{"compound": "4-atom Ti cluster on CH3-terminated Si(111), with one CH3 per top-layer Si atom", "system": "lowest-energy structure found, unreacted with the surface", "method": "PBEsol", "remark": "the same calculation in r2SCAN+rVV10 missed its lab check; an atom lies within the surface; includes the cost of raising sunken adatoms to the surface; a much lower form may have been missed; rests on an intact structure that is metastable against reacting with the surface", "cluster binding energy per atom vs. separated adatoms on the surface (positive = bound) [eV]": -0.38, "dissociation energy for loss of one atom as an isolated adatom [eV]": 0.84}
{"compound": "Ta_5 on O-terminated TiN(111), O filling every site of the next N layer", "system": "lowest-energy structure found, unreacted with the surface", "method": "RPBE", "remark": "the same calculation in r2SCAN+rVV10 missed its lab check; a larger cell may hold a lower, longer shape; rests on an intact structure that is metastable against reacting with the surface; a cluster reacted with the surface in this method; an idealized termination; the flat form isn't level", "cluster binding energy per atom vs. separated adatoms on the surface (positive = bound) [eV]": 0.00, "per-atom energy with the bulk metal as zero [eV]": 2.20, "binding energy per atom relative to free atoms (positive = bound) [eV]": 5.28, "ΔE of fission into supported clusters of size 3 and 2 [eV]": 2.96}
{"compound": "Ir_6 on the (101) surface of α-cristobalite SiO2 bearing 4.9 F atoms per nm²", "system": "lowest-energy structure found, unreacted with the surface", "method": "HSE06+D3(BJ)//r2SCAN+rVV10", "remark": "the same calculation in r2SCAN+rVV10 missed its lab check; an atom lies within the surface; includes the cost of raising sunken adatoms to the surface; rests on an intact structure that is metastable against reacting with the surface", "cluster binding energy per atom vs. separated adatoms on the surface (positive = bound) [eV]": 2.99}